According to PBEsol on HSE06 geometries, a Si vacancy with added 2 H (charge 0; 3.0 Å into the 4H-SiC from the interface at the Si face (0001) of 4H-SiC; nearest its centre are H at 0.9 Å, H at 0.9 Å and C at 1.9 Å) in a stack of SiO2/4H-SiC (polar faces) (remark: atoms' shifts narrowly missed their lab check; one small model of the interface) has an initial-state contribution to the defect-induced C 1s binding-energy shift of an atom 3.5 Å from the defect's center of 0.04 eV and an initial-state contribution to the defect-induced C 1s binding-energy shift of an atom 3.7 Å from the defect's center of 0.01 eV.